## SnSb2Se2Te2 in R3m, sheet, 2 layers
SCAN results
remark: doubtful
WF: 4.17 eV

## NiSi<sub>2</sub> (111) in Fm-3m, 9.3-Å-thick slab
PBE results
WF: 4.55 eV
experiment: NiSi2 (Fm-3m): work function 5.03 eV

## ordered TiSe<sub>0.5</sub>S<sub>0.5</sub> (100) in Imm2, 9.9-Å-thick slab
rev-vdW-DF2 results
WF: 3.88 eV

## NiAuSn<sub>8</sub> (010) in C222, 5.8-Å-thick slab
LDA results
WF: 4.34 eV

## δ-WN (11-20), 10.0-Å-thick slab
PBEsol results
WF: 4.52 eV
experiment: WN (phase not stated): work function 5 eV

## TiTaSi<sub>2</sub> (010) in Immm, 9.1-Å-thick slab
PBE results
WF: 3.88 eV

## HfTa2C3 in Immm, (001) surface, 9.6 Å film
PBE results
WF: 4.29 eV

## ordered W<sub>0.5</sub>Mo<sub>0.5</sub>Te<sub>2</sub> in Pmn2<sub>1</sub>, two-dimensional structure, layer number N = 1
revPBE results
WF: 4.36 eV